Simulation summary

FePd6Sn in P4/mmm; r2SCAN; density of states at the Fermi level with spin-orbit coupling 0.55 per eV per atom
tetragonal LiClO$_{2}$ (lithium chlorite) in P4$_{2}$/ncm, no. 138; r2SCAN+rVV10; Bader volume averaged over Li sites 3.1 Å^3; Bader volume averaged over Cl sites 19.2 Å^3; Bader volume averaged over O sites 16.2 Å^3
orthorhombic ScPO$_{4}$ (scandium phosphate) in Cmcm, no. 63; r2SCAN; effective mass of electrons 1.50 m₀
orthorhombic CaMn$_{2}$O$_{4}$ in Pnma, no. 62; r2SCAN+U; 3d orbital population per Mn atom (occupied states) 4.9; centre of gravity of the occupied Mn 3d states with respect to the top of the valence band -4.20 eV; 2p orbital population per O atom (occupied states) 5.2; centre of gravity of the occupied O 2p states with respect to the top of the valence band -3.92 eV